Calculated properties

tantalum phosphide (I4_1md, no. 109), freestanding 1.14 nm (001) film, 8-atomic-layer slab, asymmetric termination, ordered Cl adsorption on the Ta-terminated top side at a coverage of 9 × 10¹⁴ atoms/cm² by PBEsol on rescaled r2SCAN geometries → density of states at the Fermi energy per conductor atom 0.353 states/(eV atom)
an SnS-type monolayer of SnTe, at +2% strain along the zigzag axis with the other axis held, in a form that is relaxed from a start with the two planes slid opposite ways, and the metals close together between the chalcogens, on the polar form's lattice by r2SCAN+rVV10 (remark: not checked against measurements) → E − E_polar 197.64 meV per 4-atom cell
wurtzite GaN (P63mc), Ca on Ga's site next to Mn on Ga's site, net spin 2 μB at charge +1 and 3 μB at charge 0 by r2SCAN → mass-weighted displacement ΔQ between charge states +1 and 0 1.34 amu^½ Å, maximum displacement of any atom between the q = +1 and q = 0 geometries 0.13 Å
aqueous cleavage of the Si-O bond of Si(OH)3-OSO2OH (a cluster model of SiO2 in sulfuric acid) by HO2⁻ (keeping its O-O bond), 3 added explicit waters, c(etchant) = 1 mol/L, along the associative path by ωB97M-V/C-PCM//B3LYP-D4 (remark: this method missed its lab check; the change with temperature is unreliable) → decadic logarithm of the Eyring–Polanyi rate per bond in s⁻¹ at 80 °C with etchant at 1 mol dm⁻³ 4.0
reaction Ru(dmbd)(CO)3* → Ru(dmbd)(CO)2* + CO* on Ru(10-15) precovered with 1.2 dmbd per nm², 1.69 nm² cell, dmbd: 2,3-dimethylbutadiene by rev-vdW-DF2 (remark: this method missed its lab check on clean surfaces' barriers; only an estimate, as no saddle converged) → transition-state energy relative to the gas-phase reactant -3.97 eV
tetragonal rutile tin dioxide, Au_Sn center, charge 0, spin 1/2, about C2h symmetry, nucleus: Sn with 6 O at 2.02 to 2.07 Å, 3.75 Å from the atom with the most spin, mean of 2 alike by r2SCAN on HSE06 geometries → integrated spin magnetization in the atom's Voronoi volume 0.002 electrons
zirconium diboride (P6/mmm, no. 191), migration of the silicon interstitial by r2SCAN (remark: not checked against measurements; a lower path may be missing) → in-plane migration barrier, (001) plane 4.40 eV
MoO2Cl2 over Pt(111) partly covered by a (2×2) O adlayer of one-quarter monolayer in fcc threefold hollows, coverage 0.94 × 10¹⁴ cm⁻², molecular state by r2SCAN+rVV10 (remark: the program warned about an electronic state; a bond of the surface opens) → surface distortion energy 2.46 eV, deformation energy of the adsorbate 2.63 eV, adsorbate-surface interaction energy E_int at the adsorbed geometry -7.16 eV, change in nonlocal dispersion energy on adsorption -0.69 eV, adsorption-induced change in zero-point energy 0.03 eV, ω_max of the adsorbate (harmonic) 1011 1/cm
RuTi (Pm-3m), Zn on Ti's site by RPBE on r2SCAN geometries (remark: not checked against measurements; may not be converged with the cell's size) → Zn impurity formation energy, referenced to bulk Zn and bulk Ti 0.87 eV
polar orthorhombic (Pca21) Hf0.5Zr0.5O2 with Mg on 6.25% of the cation sites and compensating vacancies on 3.12% of the O sites, Hf15Zr15Mg2O62 SQS (one configuration), (111) film, in-plane strain -2% biaxial, single domain, long axis labelled 1, polarization axis labelled 3 with its sense taken from the fluorite parent by r2SCAN (remark: not checked against measurements) → stiffness coefficient C44 77 GPa, stiffness coefficient C55 78 GPa, stiffness coefficient C66 98 GPa
rhodium aluminide (Pm-3m, no. 221), vacancy-assisted tin migration, substitutional on the Al site, paired with V_Al by optB86b-vdW on r2SCAN geometries (remark: not checked against measurements; activation energies built on it missed their lab check) → 3D migration barrier 2.10 eV, peak energy of the highest impurity–vacancy exchange step, measured from the most strongly bound impurity–vacancy pair 2.10 eV
clean Al(111), ordered monolayer of the phosphonic acid C8H19O3P (R-PO(OH)2 → RPO3H* + ½ H2, R = octyl), coverage 4.84 molecules nm⁻², 1 per surface cell by r2SCAN+rVV10 on rev-vdW-DF2 geometries (remark: not checked against measurements; a thicker slab binds a little more weakly) → reaction energy per molecule relative to the uncoated surface and gas-phase molecules (negative = favorable) -3.08 eV
substitutional Ga on an Hf site near the amorphous HfO2/amorphous InGaZn4O7 interface, z = 6.0 Å into a-HfO2 (z = 0 at interface 2), bonding neighbors: 6 O by HSE06 (remark: one site in one model; one charge is only metastable; the glass itself may hold the carrier; involves a charge at which the stack's own anions bond to each other; not converged with the cell's size; this method missed its lab check; includes rebonding) → mass-weighted displacement ΔQ between charge states +3 and +2 11.6 amu^½ Å
Mo atom dissolved interstitially in amorphous MgSiO3, charge: +1, configurational average over supercells by r2SCAN (remark: not checked against measurements; a learned potential made the glass; an electronic state is unsure) → migration energy barrier to a distance of 10 Å, referenced to the lowest site 2.84 eV
clean Mo(110), band of the antisymmetric C-H stretch of CH3 bonded to Ga (2 modes per cell) at the reacting site after the step GaMe3 → GaMe2* + Me*, cell covering 1.1 square nanometres by r2SCAN+rVV10 (remark: such values missed their lab check in r2SCAN+rVV10; the product may have lower forms) → ν̃_harm of the band's lowest-wavenumber component 3101 1/cm, max. harmonic freq. in the band 3130 1/cm
amorphous In-Ga-Zn oxide (In:Ga:Zn = 5:1:6), Zn atom (bonded to 4 O; 2.35 Å from the defect) at interstitial H (charge -1; as H on metal; nearest metals Zn at 1.6 Å, In at 2.0 Å, Zn at 2.4 Å, Zn at 2.6 Å and Zn at 3.2 Å) by LAK on r2SCAN geometries (remark: such values missed their lab check; a learned potential made the glass; usually not the lowest form at this charge; includes a lasting rearrangement of the glass) → ⁶⁷Zn quadrupolar coupling constant C_Q -19.2 MHz
ZrSiO4 (amorphous), one Ar atom, energetically preferred site in one glass model, centered 2.78 Å from the nearest atom of the unperturbed network, closest approach Ar–O at 2.94 Å by r2SCAN on r2SCAN+rVV10 geometries (remark: not checked against measurements; a learned potential made the glass) → dissolution energy (referenced to the free gas, negative if favorable) 0.16 eV
amorphous SiO2 with 4.1 F per nm², etch step (*O)3SiF + Cl2(g) → (*O)2SiClF + *OCl (Cl2 breaking the Si-O back bond), at a site where one Si atom starts bonded to F at 1.56, O at 1.61, O at 1.62, O at 1.63 Å, 1.45 nm² cell by transition-state theory on rev-vdW-DF2//r2SCAN+rVV10 (remark: r2SCAN+rVV10 missed its lab check on barriers; a lower path may exist; a spin crossing wasn't calculated; one patch of a glass that a learned potential made; one site of one small amorphous model; the surface is metastable, as it has a lower form) → log10 of the pseudo-first-order rate constant in s⁻¹ per free site, from the gas at 1 Torr and 25 °C -47.9, log10 of the pseudo-first-order rate constant in s⁻¹ per free site, from the gas at 1 Torr and 250 °C -26.3, log10 of the pseudo-first-order rate constant in s⁻¹ per free site, from the gas at 1 Torr and 600 °C -14.7, log10 of the surface reaction rate constant in s⁻¹ at 25 °C, from the adsorbed state -42.5, log10 of the surface reaction rate constant in s⁻¹ at 250 °C, from the adsorbed state -19.1, log10 of the surface reaction rate constant in s⁻¹ at 600 °C, from the adsorbed state -6.7
reaction Al(Me-amd)(C2H5)2* → Al(Me-amd)(C2H5)* + C2H5* on Al/Cu-terminated θ-CuAl2(101), Me-amd: N,N'-dimethylacetamidinate by harmonic transition-state theory on r2SCAN+rVV10//rev-vdW-DF2 (remark: the same calculation in rev-vdW-DF2 missed its lab check on barriers) → lg(k_fwd/s⁻¹) at 200 °C 10.4, lg(k_fwd/s⁻¹) at 300 °C 10.8, lg(k_fwd/s⁻¹) at 400 °C 11.0, log10 of the reverse rate constant in s⁻¹ at 300 °C, per site at unit coverages 5.7, log10 of the fraction of gas-phase collisions with the surface that lead to reaction at 300 °C 0.0
initially bare Nb(110), after adsorbing 9.8 Br per nm², reaction 1/2 Br2(g) → Br(surface), 0.92 nm² cell by rev-vdW-DF2//r2SCAN+rVV10 (remark: r2SCAN+rVV10 missed its lab check) → avg. reaction energy, zero to current coverage -2.54 eV, average ΔE of reaction over the coverage range from 6.5 per nm² to the present coverage -1.51 eV
beta-Si3N4 (P63/m), Ag on Si's site, charge -1, spin 1, about Cs symmetry, nucleus: Si with 4 N at 1.69 to 1.74 Å, 3.19 Å from the atom with the most spin, mean of 2 alike by PBEsol on HSE06 geometries (remark: the isotropic part lacks core polarization) → ²⁹Si a_iso 4.74 MHz, b(²⁹Si) (A∥ = a + 2b) -0.69 MHz
gaseous CF4, name: carbon tetrafluoride by binary-encounter-Bethe (BEB) theory on G0W0 levels//ωB97X-D3(BJ) (remark: this method missed its lab check) → maximum total electron ionization cross section σ_max 5.97 Å²
4H-SiC (P63mc), Ge on Si's site next to vanadium (V, which isn't a vacancy) on Si's site, 4H polytype, charge 0, spin 1/2, on the hexagonal site of Si and the quasi-cubic site of Si, about Cs symmetry, nucleus: Si with 4 C at 1.86 to 1.89 Å, 3.13 Å from the atom with the most spin, mean of 2 alike by DD-PBE0 on HSE06 geometries → integrated spin magnetization in the atom's Voronoi volume 0.009 electrons
zirconium nitride (Fm-3m, no. 225), randomly distributed substitutional B on N sites, c = 12.0/100 per lattice site, or 24% relative to N sites only by LDA on PBEsol geometries → density of states at the Fermi level 0.30 states/(eV atom)